First-principles data

| crystal | symmetry | functional | B0 [GPa] |
|---|---|---|---|
| Zn3BeTeS3 | R3m, rhombohedral | r2SCAN | 74 |
| ZrP2O6F2 | P-3m1 | SevenNet-l3i5+D3(BJ) (machine-learned potential) | 35 |
| Ru5Cu3V | Imm2, orthorhombic | MACE-MPA-0 (machine-learned potential) | 212 |
| PdBa6N | C2/m, monoclinic | PET-OMAD-S (machine-learned potential) | 13 |
| BaHBrCl | Pm, monoclinic | optPBE-vdW | 28 |
| AlTi5 | Cmmm, orthorhombic | PBEsol | 119 |
| Ge4N4SO | Cm, monoclinic | SevenNet-0 (machine-learned potential) | 71 |
| Pt12WMo2 | I4/m, tetragonal | PET-MAD-S 1.6 (machine-learned potential) | 250 |
| ordered Ni3Si0.5Ge0.5 | Fm-3m, cubic | MACE-MPA-0 (machine-learned potential) | 198 |
| V2Pd3S8 | P-3m1, trigonal | rVV10 | 19 |
| Mg3SnSTe3 | Cm | PET-MAD-S 1.6 (machine-learned potential) | 41 |
| CoFe4Si | P4/mmm, tetragonal | PBEsol | 233 |
| Al3CuTi2 | P63/mmc, hexagonal | PET-OMat-S (machine-learned potential) | 117 |
| ordered Hf0.75Zr0.25Si2 | Cm, monoclinic | PBEsol | 138 |
| Cd2SrBaSb2Br2 | P2/m, monoclinic | PET-MAD-S 1.6 (machine-learned potential) | 24 |
| Ti5ZrHf2N8 | R3m, rhombohedral | PET-OMAD-S (machine-learned potential) | 254 |